[r²SCAN] orthorhombic Ti3Pt3Zn2 (space group Immm, orthorhombic): volume dependence of the magnetic moment, ∂ln m/∂ln V = 1.13, K = 179 GPa